Within vdW-DF2, Y2NiZnO6 (R-3) (remark: doubtful: it includes the strain energy of another functional's geometry) is found to have an E$_{f}$ of -2.5 eV atom⁻¹.
Within MACE-MPA-0 (machine-learned potential), the point defect $\mathrm{Ge_{Al}}$ in In$_{2}$AlN$_{3}$ (P6$_{3}$mc, No. 186) (site fraction 1/8) is found to have a substitutional energy of 2.4 eV.
A neutral H vacancy (site 2 of 2) in HfTeH2 (R3m) (64-atom cell, from the pure elements) was studied in PBEsol, where its formation energy equals 0.3 eV.
an Au$_{2}$GeBi$_{2}$(0 1 0) slab (P$\bar{1}$, No. 2) (d$_{slab}$ = 18.0 Å) was studied in LDA, where its work function Φ equals 4.2 eV.
a Hf$_{2}$GaN(11$\bar{2}$0) slab (R$\bar{3}$m, No. 166) (d$_{slab}$ = 6.4 Å) was studied in r²SCAN, where its surface energy σ equals 2.0 J m-2.
Within PBEsol, Pb$_{3}$SSe$_{2}$ (C2/m, No. 12) is found to have an average volume per atom of 27 Å^3/atom.
Within HSE06, a neutral Ni-on-Mg antisite (site 2 of 3) in Mg6CrNiO8 (P4/mmm) (32-atom cell) is found to have a M$_{tot}$ per cell of 12.89 μB and a largest atomic spin magnetic moment of 3.509 μB.
Within HSE06, Ge substituting for As in CuGa3As2Se2 (P-4m2) (1 in 8) is found to have a computed largest gap near E$_{F}$ of 0.783 eV and a computed gap between the highest occupied and lowest unoccupied levels of 0.000 eV.
The point defect $\mathrm{Ta_{Cd}}$ in stannite-type Cu$_{2}$CdSiTe$_{4}$ (x_Ta = 20%) was studied in DSH (remark: doubtful), where its computed largest gap near E$_{F}$ equals 0.514 eV and its computed gap between the highest occupied and lowest unoccupied levels equals 0.514 eV.
Within LDA, Sn substituting for V in LiVSe2 (R3m) (1 in 7) (remark: doubtful: the moment doesn't fit the electron count, so bands are partly filled on this k-mesh) is found to have a M$_{tot}$ per cell of 0.534 μB and a largest atomic spin magnetic moment of 0.100 μB.
The point defect $\mathrm{Ta_{Pt}}^{×}$ (site 4 of 4) in Y$_{2}$TaPt$_{9}$ (P4/mmm, No. 123) (24-site supercell) was studied in r²SCAN, where its mean radial displacement of the defect's first coordination shell (positive outward) equals 0.005 Å and its greatest distance moved by any host atom equals 0.129 Å.
Within HSE06, the point defect $\mathrm{Sc_{In}}^{×}$ (site 4 of 4) in ScIn$_{4}$AlN$_{6}$ (C2, No. 5) (36-site supercell) is found to have a computed largest gap near E$_{F}$ of 2.211 eV and a computed gap between the highest occupied and lowest unoccupied levels of 2.211 eV.
Within r²SCAN, a Ti$_{3}$Ge$_{2}$(1 0 0) slab (P4/mbm, No. 127) (d$_{slab}$ = 10.1 Å) is found to have a near-Fermi-level density of states (DOS, window half-width ≈ 0.2 eV) of 1.009 states/eV per atom.
SrIrZn$_{2}$ (R$\bar{3}$m, No. 166) was studied in PBEsol, where its near-Fermi-level density of states (DOS, window half-width ≈ 0.2 eV) equals 0.562 states/eV per atom, its average v$_{F}$ equals 4.330 10⁵ m/s, its isotropic shear modulus μ (Hill approximation) equals 21.71 GPa, its Young's modulus E in the Hill approximation equals 59.25 GPa, its C11 equals 165.7 GPa and its C12 equals 88.73 GPa.
Within HSE06, a neutral La vacancy (12-fold site) in La6RhSn2 (P31m) (27-atom cell) is found to have a near-Fermi-level density of states (DOS, window half-width ≈ 0.4 eV) of 0.820 states/eV per atom.
Within r²SCAN, Ti$_{3}$Ru$_{4}$Al (Fmmm, No. 69) is found to have an average volume per atom of 14 Å^3/atom.
Sb substituting for Te in Ra2TeF2 (I4/mmm) (1 in 5) was studied in r²SCAN (remark: doubtful: the cell's symmetry or starting geometry may have kept it from a lower structure), where its substitutional energy equals 2.6 eV.
a Ru$_{2}$CoAl$_{2}$(0 0 1) slab (I4/mmm, No. 139) (d$_{slab}$ = 14.0 Å) was studied in PBEsol+DMFT, where its largest lasting magnetic moment of any d shell in the paramagnetic regime equals 1.599 μB, its largest instantaneous d-shell magnetic moment equals 1.925 μB and its mass enhancement factor equals 2.842.
Within r²SCAN, the point defect $\mathrm{Cu_{Mo}}$ in MoP (P3m1, No. 156) (site fraction 1/18) (remark: doubtful) is found to have a substitutional energy of 2.5 eV.
In the lab, SiO2 (phase not stated) shows a mean surface energy of 0.3 J/m². The (1 0 0) facet of stishovite (SiO$_{2}$) (P4$_{2}$/mnm, No. 136) (d$_{slab}$ = 6.3 Å) was studied in LDA (remark: doubtful: it includes the strain energy of another functional's geometry), where its surface energy σ equals 1.7 J m-2.
Within PET-MAD-S 1.6 (machine-learned potential), Sn$_{4}$SiCGe$_{4}$ (P1, No. 1) is found to have an E$_{f}$ of 0.2 eV atom⁻¹.
AgMnZrS$_{4}$ (Imma, No. 74) was studied in PBEsol (remark: not the ground state), where its largest atomic spin magnetic moment equals 3.417 μB.
Within HSE06, a ZrIr$_{2}$Si(0 0 1) slab (Cmcm, No. 63) (d$_{slab}$ = 10.3 Å) is found to have a computed energy band gap of 0.0 eV.
ordered Ge$_{2}$BiTa$_{0.5}$Nb$_{0.5}$O$_{6}$ (P1, No. 1) was studied in rev-vdW-DF2 (remark: doubtful: the cells may differ in a second way, such as a distortion that only some of them made, so their differences needn't come from the stated change), where its computed energy band gap equals 1.9 eV.